{"compound": "the aqueous oxidation of the Si-Si bond of Si(OH)3-Si(GeH3)3 (a cluster model of SiGe) by peracetic acid", "system": "3 further explicit waters, etchant at 1 mol/L, multistep oxidation", "method": "r2SCAN-D4/SMD//B3LYP-D4", "remark": "this method missed its lab check", "effective activation Gibbs energy at 25 °C (maximum rise above the lowest preceding minimum, reactants included) [kJ mol⁻¹]": 62.0, "lg(k/s⁻¹) per bond from Eyring theory at 25 °C and c(etchant) = 1 mol/L": 1.9}
{"compound": "α-cristobalite SiO2(101) surface with 4.9 single silanol groups per nm²", "system": "gain peak (mostly the O-H stretch of hydrogen-bonded OH bonded to La and Si) in the infrared difference spectrum (after less before, reacting groups only, field normal to the surface, 20 cm-1 line width) of the step La-O-H* + HfCl4 → La-O-HfCl3* + HCl (earlier: LaCp3 binds at O-H and loses Cp as CpH, then H2O replaces the grafted group's Cp with OH, releasing CpH (twice)), 1.6 nm² supercell", "method": "r2SCAN+rVV10", "remark": "not checked against measurements; other bonds also changed, which the equation doesn't show; the product may have lower forms", "per-cell gain in infrared absorption intensity, given as that of one equally tall line [km/mol]": 440}